{"formula": "Ni₃Te₄", "sg": "R3̄m", "case": "P = 5 GPa", "xc": "r2SCAN meta-GGA", "volume per atom [Å³ per atom]": 19.3}
{"formula": "Be₂Hg₂SeTe₃", "sg": "P3m1", "case": "(101̄0)-plane biaxial strain: +2.4%", "xc": "r2SCAN meta-GGA", "c-axis lattice parameter [Å]": 14.57, "density [g/cm3]": 6.490, "mean NN distance [Å]": 2.554, "minimum first-shell coordination distance d_min of Be [Å]": 2.466, "maximum first-shell bond length around beryllium [Å]": 2.591, "out-of-plane strain ε⊥ for the (101̄0) orientation [%]": -2.034}
{"formula": "SrInGaO4", "sg": "Imma", "xc": "DFT (PBEsol)", "formation energy per atom [eV/atom]": -2.07}
{"formula": "MoWS₃Se", "case": "atomically thin sheet, uniaxial ΔL/L0 = +2% along the in-plane direction orthogonal to a shortest lattice vector", "xc": "revTPSS", "effective mass of electrons [m₀]": 0.37}